NbO5Ta [Imma, no. 74] | GGA-PBE | lattice parameter along the a axis 3.861 Å | b lattice parameter 7.771 Å | lattice parameter c 13.16 Å | calculated density 5.954 g/cm^3 | mean NN distance 1.943 Å
C3GeSi3Sn [Cm, no. 8], +1% biaxial strain in the (100) plane | r²SCAN | lattice parameter along the a axis 11.05 Å | b lattice parameter 3.397 Å | lattice parameter c 6.080 Å | calculated density 4.599 g/cm^3 | mean NN distance 1.989 Å | shortest Ge–X distance (X in the first shell) 2.283 Å